When a neutral In-on-Pt antisite (site 2 of 3) in Y2Pt4InGa3 (space group P-4m2) (30-atom cell) is calculated with r2SCAN, the average outward relaxation of the first-neighbor shell around the defect is 0.135 Å and the displacement d_max of the most displaced host atom is 0.139 Å.
When Pb3SnSe2Te2 (space group Cm, no. 8) is calculated with PET-OMat-S (machine-learned potential), the cell volume per atom is 32.2 A^3/atom.
When FePt2Ni (space group P4mm, no. 99) is calculated with optPBE-vdW, the density of states within about 0.4 eV of the Fermi energy is 1.224 states/eV per atom, the spin polarisation near the Fermi level is -30.34 % and the highest spin moment of any atom is 2.858 μ_B.
We ran r2SCAN on V(Y)^{0} (next to 1 C, 1 N and 4 O) in Y4CNO2 (space group I4/mmm, no. 139) (calculated in a cell of 32 atoms) and found that its average outward relaxation of the first-neighbor shell around the defect is 0.188 Å and its displacement d_max of the most displaced host atom is 0.223 Å.
When a neutral Ti-on-Hf antisite in HfTiNi2Cu2In2 (space group P-4m2) (32-atom cell) is calculated with PBEsol, the density of states within about 0.4 eV of the Fermi energy is 0.503 states/eV per atom.
We ran r2SCAN on As substituting for Se (site 2 of 3) in Pb2Sn2SSe3 (space group P4mm) (1 in 12) and found that its unit-cell edge length a is 4.254 Å, its lattice parameter c is 12.23 Å, its mean dopant-site bond length (CN = 6) is 2.949 Å and its relative change in volume per atom is -1.177 %.
We ran r2SCAN on a neutral Al vacancy in Ag2CuAl (space group P2/m) (32-atom cell) and found that its density of states within about 0.4 eV of the Fermi energy is 0.274 states/eV per atom.
We ran r2SCAN on Ga substituting for Al in NbRu3Al2 (space group P4/mmm) (1 in 8) and found that its energy of substitution is 0.73 eV.
We ran r2SCAN on Ni(Pt) in Nb2Mn3Pt (space group P63/mmc, no. 194) (substituted fraction x = 1/6) and found that its density of states within about 0.4 eV of the Fermi energy is 0.922 states/eV per atom.
We ran LDA on a (001) film of Mn2Zn5 (thickness ≈ 10 Å, indexed as {11-23} in the underlying hexagonal cell, Ni substituted for the outermost Mn) and found that its density of states within about 0.2 eV of the Fermi energy is 0.559 states/eV per atom, its spin polarisation near the Fermi level is -29.87 % and its highest spin moment of any atom is 2.896 μ_B.
We ran r²SCAN+SOC on a (1 0 0) slab of PuRu2Si2 (space group I4/mmm, no. 139) (4.1 Å slab) and found that its E_vac − E_F is 4.41 eV.
When a (11-20) slab of BaRh2In (space group R-3m, no. 166) (6.9 Å slab) is calculated with PBEsol, the E_vac − E_F is 3.49 eV.
We ran r²SCAN+rVV10 on CuHg2GaTe4 (space group I-42m) and found that its calculated occupied-unoccupied gap is 0.087 eV.
We ran r²SCAN+D3(BJ) on V(Ga)^{0} (site 2 of 3) in Ga3BN2As2 (space group Cm, no. 8) (calculated in a cell of 32 atoms) and found that its density of states within about 0.4 eV of the Fermi energy is 0.183 states/eV per atom.
We ran HSE12 on Ti2Pt3Se10 (space group C2/m, no. 12) and found that its calculated band gap is 0.75 eV.
When a neutral Ru-on-Zr antisite in ZrRuPdGa (space group I-4m2) (32-atom cell) is calculated with r²SCAN-L, the density of states within about 0.4 eV of the Fermi energy is 0.471 states/eV per atom.